formula  symmetry  method  4d-projected electron count per Zr site in the occupied bands  barycentre of the filled part of the Zr 4d band referenced to the Fermi energy [eV]  3d-projected electron count per Co site in the occupied bands  barycentre of the filled part of the Co 3d band referenced to the Fermi energy [eV]  3d-projected electron count per Zn site in the occupied bands  barycentre of the filled part of the Zn 3d band referenced to the Fermi energy [eV]
ZnCo2Zr3  P4/mmm  r²SCAN  3.3  -2.02  7.7  -2.39  9.9  -7.17